DFT results

DFT (r2SCAN) gives Zr2WO4(PO4)2 (Pbcn) an effective mass of holes in the a direction of 9.4 m_0, an effective hole mass parallel to b of 9.9 m_0 and a m_h* (∥ c) of 25 m_0.
r2SCAN+rVV10 predicts that Li₂TlSbCl₆ (R3̄, rhombohedral) has an ab-plane hole mass of 1.0 m_0 and a m_h* (∥ c) of 0.62 m_0.
r2SCAN+rVV10 gives C₈H₁₄Cl₂N₂O₂Pd (P1̄, triclinic) a hole effective mass at 13° from [11̄1̄] of 20 m_0.
DFT (r2SCAN) gives Rb₃TiF₈ (Cmcm, orthorhombic) a m_h* (∥ c) of 6.0 m_0.